Calculated properties

r2SCAN run on Zn on Si's site near the interface of amorphous SiO2 on amorphous InGaZnO4, 1.0 Å into the amorphous SiO2 from interface 1, at a site bonded to 4 O (remark: one site in one model; shallow levels aren't counted; includes a wider rearrangement of the stack) finished: stable charge with the Fermi level at the VBM of amorphous InGaZnO4 = 2 e, stable charge with the Fermi level at the CBM of amorphous InGaZnO4 = -2 e